Computed values

MoTaSe$_4$ (P$\bar{6}$m2) by r2SCAN+D3(BJ) -> electronic DOS in a window of about ±0.2 eV centered on the Fermi energy 0.411 states/eV per atom
RhNiHg$_2$ (P4/mmm) by WC -> electronic DOS in a window of about ±0.2 eV centered on the Fermi energy 0.333 states/eV per atom, Fermi-surface average of v$_F$ 5.472 10⁵ m/s
omega-phase titanium, uniaxial strain ∥ [0001]: +1.5%, transverse dimensions constant by SCAN -> electronic DOS in a window of about ±0.2 eV centered on the Fermi energy 0.869 states/eV per atom, Fermi-surface average of v$_F$ 2.336 10⁵ m/s, ΔE vs. the undeformed cell 2.246 meV atom⁻¹, axial stress under uniaxial loading (tensile positive) 3.921 GPa
Hf2Nb2N3 (Imm2) by AM05 -> electronic DOS in a window of about ±0.2 eV centered on the Fermi energy 0.403 states/eV per atom
ordered Ti$_2$In$_{0.5}$Ga$_{0.5}$ (C2/m) by DFT-HSE06 -> electronic DOS in a window of about ±0.2 eV centered on the Fermi energy 0.427 states/eV per atom
ordered Hf$_{0.5}$Ti$_{0.5}$Se$_2$ (P2/m), at 2 gigapascals by rVV10 -> electronic DOS in a window of about ±0.2 eV centered on the Fermi energy 0.240 states/eV per atom
Y$_2$AuZn (Pm) by r2SCAN+SOC -> electronic DOS in a window of about ±0.2 eV centered on the Fermi energy 0.664 states/eV per atom, Fermi-surface average of v$_F$ 3.169 10⁵ m/s
TaSnSe$_2$ (P$\bar{6}$m2), uniaxial strain ∥ [1$\bar{1}$00]: -2.25%, transverse dimensions constant by DFT-HSE06 -> electronic DOS in a window of about ±0.2 eV centered on the Fermi energy 0.296 states/eV per atom, Fermi-surface average of v$_F$ 5.745 10⁵ m/s, ΔE vs. the undeformed cell 5.895 meV atom⁻¹, axial stress under uniaxial loading (tensile positive) -3.670 GPa
BaMgRh2N2 (P4/mmm) by HSE12s -> electronic DOS in a window of about ±0.2 eV centered on the Fermi energy 0.270 states/eV per atom, G$_H$ 37.87 GPa, VRH Young's modulus 100.9 GPa, elastic tensor component C$_{11}$ 119.9 GPa, elastic tensor component C$_{12}$ 36.76 GPa, elastic tensor component C$_{13}$ 38.59 GPa
ZrRuCoGa (F-43m) by DFT-r2SCAN -> electronic DOS in a window of about ±0.2 eV centered on the Fermi energy 0.100 states/eV per atom
MnCu$_2$Ga (Fm$\bar{3}$m) by DFT-PBEsol -> electronic DOS in a window of about ±0.2 eV centered on the Fermi energy 0.329 states/eV per atom, Fermi-surface average of v$_F$ 7.492 10⁵ m/s, spin polarization near E$_F$ 1.90 %, G$_H$ 36.67 GPa, VRH Young's modulus 101.3 GPa, elastic tensor component C$_{11}$ 148.2 GPa
Hf$_2$WPd (P4/mmm), uniaxial strain ∥ [110]: +4.5%, transverse dimensions constant by DFT-r2SCAN -> electronic DOS in a window of about ±0.2 eV centered on the Fermi energy 0.701 states/eV per atom, Fermi-surface average of v$_F$ 4.322 10⁵ m/s, ΔE vs. the undeformed cell 27.72 meV atom⁻¹, axial stress under uniaxial loading (tensile positive) 10.39 GPa
La$_4$N$_3$ (Pm$\bar{3}$m) by DFT-r2SCAN -> electronic DOS in a window of about ±0.2 eV centered on the Fermi energy 0.321 states/eV per atom
Cu$_2$AgZn (P4/mmm) by vdW-DF3-opt2 -> electronic DOS in a window of about ±0.2 eV centered on the Fermi energy 0.288 states/eV per atom
orthorhombic copper germanium selenide (Imm2), -1% isotropic strain within the (001) plane by AM05 -> electronic DOS in a window of about ±0.2 eV centered on the Fermi energy 0.140 states/eV per atom
HfV$_2$C$_2$ (Immm) by DFT (LDA) -> electronic DOS in a window of about ±0.2 eV centered on the Fermi energy 0.333 states/eV per atom
Ba$_2$Cu (I4/mmm) by WC -> electronic DOS in a window of about ±0.2 eV centered on the Fermi energy 0.938 states/eV per atom, Fermi-surface average of v$_F$ 3.785 10⁵ m/s
W2Mo (Cmmm) by OFR2 -> electronic DOS in a window of about ±0.2 eV centered on the Fermi energy 0.487 states/eV per atom
ScW5 (Cmmm) by revTPSS -> electronic DOS in a window of about ±0.2 eV centered on the Fermi energy 0.642 states/eV per atom
YNi$_2$Zn (R$\bar{3}$m) by DFT-HSE06 -> electronic DOS in a window of about ±0.2 eV centered on the Fermi energy 0.455 states/eV per atom, Fermi-surface average of v$_F$ 5.471 10⁵ m/s, G$_H$ 37.61 GPa, VRH Young's modulus 99.33 GPa, elastic tensor component C$_{11}$ 173.7 GPa, elastic tensor component C$_{12}$ 80.64 GPa
Ga$_3$NPAs (P3m1), at 15 gigapascals by DFT-HSE06 -> electronic DOS in a window of about ±0.2 eV centered on the Fermi energy 0.053 states/eV per atom
SrNi$_2$Si$_2$ (I4/mmm) by optB88-vdW -> electronic DOS in a window of about ±0.2 eV centered on the Fermi energy 0.616 states/eV per atom
NbZr$_2$ (P6/mmm) by r2SCAN+SOC -> electronic DOS in a window of about ±0.2 eV centered on the Fermi energy 1.216 states/eV per atom
BaPdZn$_2$ (R$\bar{3}$m), +2.4% isotropic strain within the (0001) plane by optB88-vdW -> electronic DOS in a window of about ±0.2 eV centered on the Fermi energy 0.560 states/eV per atom, Fermi-surface average of v$_F$ 5.249 10⁵ m/s, ΔE vs. the undeformed cell 11.80 meV atom⁻¹, average of the two in-plane principal stresses (tension taken as positive) 2.969 GPa
CuAl (Pmmm), constrained to the PtAl lattice by WC -> electronic DOS in a window of about ±0.2 eV centered on the Fermi energy 0.380 states/eV per atom
NbNi$_4$Ga (C2/m) by BLYP -> electronic DOS in a window of about ±0.2 eV centered on the Fermi energy 0.694 states/eV per atom
ThCr2Si2-type LaNi$_2$As$_2$, +1.5% (001) biaxial strain, out-of-plane dimension fixed by DFT-r2SCAN -> electronic DOS in a window of about ±0.2 eV centered on the Fermi energy 0.512 states/eV per atom, ΔE vs. the undeformed cell 6.171 meV atom⁻¹, average of the two in-plane principal stresses (tension taken as positive) 3.577 GPa
TiW$_2$CN$_2$ (Cm) by optB86b-vdW -> electronic DOS in a window of about ±0.2 eV centered on the Fermi energy 0.111 states/eV per atom
BaAg$_3$Si (I4mm) by DFT-HSE06 -> electronic DOS in a window of about ±0.2 eV centered on the Fermi energy 0.301 states/eV per atom, G$_H$ 23.61 GPa, VRH Young's modulus 62.06 GPa, elastic tensor component C$_{11}$ 116.2 GPa, elastic tensor component C$_{12}$ 16.08 GPa, elastic tensor component C$_{13}$ 37.76 GPa
BaSrCu3O5 (Amm2), -2% biaxial strain in the (001) plane by r2SCAN+rVV10 -> electronic DOS in a window of about ±0.2 eV centered on the Fermi energy 0.311 states/eV per atom, ΔE vs. the undeformed cell 5.898 meV atom⁻¹, average of the two in-plane principal stresses (tension taken as positive) -3.354 GPa
Sr$_2$Cu (I4/mcm), constrained to the Sr$_2$Au lattice by DFT-PBEsol -> electronic DOS in a window of about ±0.2 eV centered on the Fermi energy 0.849 states/eV per atom, intraband plasma frequency ω$_p$ (isotropic average) 3.400 eV, in-plane Drude plasma frequency 3.352 eV, unscreened plasma frequency along c 3.496 eV, orientationally averaged ρλ figure of merit 18.88 10⁻¹⁶ Ω m², ab-plane ρ × λ 19.49 10⁻¹⁶ Ω m²
HfV$_2$TaC$_4$ (Pmm2) by DFT-HSE06 -> electronic DOS in a window of about ±0.2 eV centered on the Fermi energy 0.275 states/eV per atom